diffusion of Mn along the Σ11 (113)[1-10] symmetric tilt GB in fcc Cu by GGA-PBEsol (remark: the same calculation in r2SCAN missed its lab check) => segregation energy from the energetically most favorable site in bulk copper (negative if exothermic) -0.07 eV